First-principles data

Task: estimate the DD-PBE0 on HSE06 geometries result for the complex formed by a Mg monovacancy and a N-for-O substitution in MgO (Fm-3m) (charge -1, spin 1, about C2v symmetry, nucleus: Mg with 5 O at 2.01 to 2.09 Å and 1 N at 2.24 Å, 2.24 Å from the atom with the most spin).
Answer: quadrupole coupling eQVzz/h of ²⁵Mg 4.98 MHz and net spin on the atom (in its Voronoi cell) 0.031 electrons